DFT results

amorphous Ge29Si24Sb16Te31 by r2SCAN+rVV10 (remark: a learned potential made the glass; this method failed its lab check; its conductivities tend to be low) → AF thermal conductivity at 100 K 0.149 W/m-K, AF thermal conductivity at 150 K 0.158 W/m-K, AF thermal conductivity at 200 K 0.162 W/m-K, AF thermal conductivity at 250 K 0.164 W/m-K, AF thermal conductivity at 400 K 0.166 W/m-K, AF thermal conductivity at 500 K 0.167 W/m-K
melt-quenched amorphous Si7N3 (2.320 g/cm3) by r2SCAN+rVV10 (remark: a learned potential made the glass; this method failed its lab check; its conductivities tend to be low) → AF thermal conductivity at 600 K 0.874 W/m-K
melt-quenched amorphous Sb–S (57 at.% Sb and 43 at.% S) by r2SCAN+rVV10 (remark: a learned potential made the glass; this method failed its lab check; its conductivities tend to be low) → AF thermal conductivity at 600 K 0.183 W/m-K
melt-quenched amorphous silicon zirconium oxide (Zr/(Si+Zr) = 0.06) by r2SCAN+rVV10 (remark: a learned potential made the glass; this method failed its lab check; its conductivities tend to be low) → AF thermal conductivity at 100 K 0.455 W/m-K, AF thermal conductivity at 150 K 0.623 W/m-K, AF thermal conductivity at 200 K 0.740 W/m-K, AF thermal conductivity at 250 K 0.824 W/m-K, AF thermal conductivity at 400 K 0.975 W/m-K, AF thermal conductivity at 500 K 1.03 W/m-K
melt-quenched amorphous Hf0.54Sr0.46Ox by r2SCAN+rVV10 (remark: a learned potential made the glass; this method failed its lab check; its conductivities tend to be low) → AF thermal conductivity at 100 K 0.377 W/m-K, AF thermal conductivity at 150 K 0.489 W/m-K, AF thermal conductivity at 200 K 0.567 W/m-K, AF thermal conductivity at 250 K 0.621 W/m-K, AF thermal conductivity at 400 K 0.704 W/m-K, AF thermal conductivity at 500 K 0.729 W/m-K
melt-quenched amorphous Si:H (49 at.% H, 1.983 g/cm3) by r2SCAN+rVV10 (remark: a learned potential made the glass; this method failed its lab check; its conductivities tend to be low) → AF thermal conductivity at 100 K 0.329 W/m-K, AF thermal conductivity at 150 K 0.416 W/m-K, AF thermal conductivity at 200 K 0.475 W/m-K, AF thermal conductivity at 250 K 0.517 W/m-K, AF thermal conductivity at 400 K 0.585 W/m-K, AF thermal conductivity at 500 K 0.606 W/m-K
amorphous In82Mg18 oxide by r2SCAN+rVV10 (remark: a learned potential made the glass; this method failed its lab check; its conductivities tend to be low) → AF thermal conductivity at 600 K 0.894 W/m-K
melt-quenched amorphous TiLaZrOx (Ti:La:Zr = 85:10:5) by r2SCAN+rVV10 (remark: a learned potential made the glass; this method failed its lab check; its conductivities tend to be low) → AF thermal conductivity at 600 K 1.33 W/m-K
melt-quenched amorphous Al-Hf-O-N (cation ratio Al:Hf = 54:46, N/(N+O) = 0.31) by r2SCAN+rVV10 (remark: a learned potential made the glass; this method failed its lab check; its conductivities tend to be low) → AF thermal conductivity at 600 K 1.02 W/m-K
amorphous C91H9 at 2.276 g/cm³ by r2SCAN+rVV10 (remark: a learned potential made the glass; this method failed its lab check; its conductivities tend to be low) → AF thermal conductivity at 600 K 2.38 W/m-K
melt-quenched amorphous Ge–As–Sb–Se (23 at.% Ge, 18 at.% As, 18 at.% Sb and 41 at.% Se) by r2SCAN+rVV10 (remark: a learned potential made the glass; this method failed its lab check; its conductivities tend to be low) → AF thermal conductivity at 100 K 0.140 W/m-K, AF thermal conductivity at 150 K 0.149 W/m-K, AF thermal conductivity at 200 K 0.153 W/m-K, AF thermal conductivity at 250 K 0.154 W/m-K, AF thermal conductivity at 400 K 0.156 W/m-K, AF thermal conductivity at 500 K 0.157 W/m-K
melt-quenched amorphous Sb–Te (48 at.% Sb and 52 at.% Te) by r2SCAN+rVV10 (remark: a learned potential made the glass; this method failed its lab check; its conductivities tend to be low) → AF thermal conductivity at 600 K 0.164 W/m-K
amorphous Hf57Al43 oxynitride with 18% N by r2SCAN+rVV10 (remark: a learned potential made the glass; this method failed its lab check; its conductivities tend to be low) → AF thermal conductivity at 600 K 0.993 W/m-K
amorphous Sb34Se66 by r2SCAN+rVV10 (remark: a learned potential made the glass; this method failed its lab check; its conductivities tend to be low) → AF thermal conductivity at 600 K 0.171 W/m-K
melt-quenched amorphous Si–As–Te–S (6 at.% Si, 27 at.% As, 49 at.% Te and 18 at.% S) by r2SCAN+rVV10 (remark: a learned potential made the glass; this method failed its lab check; its conductivities tend to be low) → AF thermal conductivity at 100 K 0.124 W/m-K, AF thermal conductivity at 150 K 0.130 W/m-K, AF thermal conductivity at 200 K 0.132 W/m-K, AF thermal conductivity at 250 K 0.133 W/m-K, AF thermal conductivity at 400 K 0.134 W/m-K, AF thermal conductivity at 500 K 0.135 W/m-K
melt-quenched amorphous Si-Ca-O-N (cation ratio Si:Ca = 62:38, N/(N+O) = 0.18) by r2SCAN+rVV10 (remark: a learned potential made the glass; this method failed its lab check; its conductivities tend to be low) → AF thermal conductivity at 100 K 0.462 W/m-K, AF thermal conductivity at 150 K 0.641 W/m-K, AF thermal conductivity at 200 K 0.760 W/m-K, AF thermal conductivity at 250 K 0.843 W/m-K, AF thermal conductivity at 400 K 0.983 W/m-K, AF thermal conductivity at 500 K 1.03 W/m-K
amorphous Sb42Ge23Te35 by r2SCAN+rVV10 (remark: a learned potential made the glass; this method failed its lab check; its conductivities tend to be low) → AF thermal conductivity at 600 K 0.159 W/m-K
amorphous Zn57Si22Sn21 oxide by r2SCAN+rVV10 (remark: a learned potential made the glass; this method failed its lab check; its conductivities tend to be low) → AF thermal conductivity at 100 K 0.428 W/m-K, AF thermal conductivity at 150 K 0.550 W/m-K, AF thermal conductivity at 200 K 0.629 W/m-K, AF thermal conductivity at 250 K 0.682 W/m-K, AF thermal conductivity at 400 K 0.766 W/m-K, AF thermal conductivity at 500 K 0.793 W/m-K
amorphous Si50B45Li5 oxide by r2SCAN+rVV10 (remark: a learned potential made the glass; the cells have voids; this method failed its lab check; its conductivities tend to be low) → AF thermal conductivity at 600 K 0.959 W/m-K
melt-quenched amorphous Hf-Al-O-N (cation ratio Hf:Al = 52:48, N/(N+O) = 0.5) by r2SCAN+rVV10 (remark: a learned potential made the glass; this method failed its lab check; its conductivities tend to be low) → AF thermal conductivity at 100 K 0.339 W/m-K, AF thermal conductivity at 150 K 0.491 W/m-K, AF thermal conductivity at 200 K 0.616 W/m-K, AF thermal conductivity at 250 K 0.713 W/m-K, AF thermal conductivity at 400 K 0.880 W/m-K, AF thermal conductivity at 500 K 0.935 W/m-K
melt-quenched amorphous Hf0.7Ta0.16Si0.14Ox by r2SCAN+rVV10 (remark: a learned potential made the glass; this method failed its lab check; its conductivities tend to be low) → AF thermal conductivity at 600 K 0.898 W/m-K
melt-quenched amorphous Ge–Te–Se (33 at.% Ge, 8 at.% Te and 59 at.% Se) by r2SCAN+rVV10 (remark: a learned potential made the glass; this method failed its lab check; its conductivities tend to be low) → AF thermal conductivity at 100 K 0.129 W/m-K, AF thermal conductivity at 150 K 0.138 W/m-K, AF thermal conductivity at 200 K 0.142 W/m-K, AF thermal conductivity at 250 K 0.144 W/m-K, AF thermal conductivity at 400 K 0.147 W/m-K, AF thermal conductivity at 500 K 0.147 W/m-K
melt-quenched amorphous Ti0.56Al0.44Ox by r2SCAN+rVV10 (remark: a learned potential made the glass; this method failed its lab check; its conductivities tend to be low) → AF thermal conductivity at 100 K 0.532 W/m-K, AF thermal conductivity at 150 K 0.818 W/m-K, AF thermal conductivity at 200 K 1.03 W/m-K, AF thermal conductivity at 250 K 1.19 W/m-K, AF thermal conductivity at 400 K 1.45 W/m-K, AF thermal conductivity at 500 K 1.54 W/m-K
amorphous Zr76La16Hf8 oxide by r2SCAN+rVV10 (remark: a learned potential made the glass; this method failed its lab check; its conductivities tend to be low) → AF thermal conductivity at 100 K 0.457 W/m-K, AF thermal conductivity at 150 K 0.646 W/m-K, AF thermal conductivity at 200 K 0.779 W/m-K, AF thermal conductivity at 250 K 0.871 W/m-K, AF thermal conductivity at 400 K 1.01 W/m-K, AF thermal conductivity at 500 K 1.05 W/m-K